Computed values

At the PET-OMat-S+D3(BJ) (machine-learned potential) level, CuPt-ordered In$_{0.5}$Ga$_{0.5}$P (-1.2% (10$\bar{1}$0) biaxial strain) shows a softest optical mode frequency at q = 0 (negative if unstable) of 47.73 1/cm.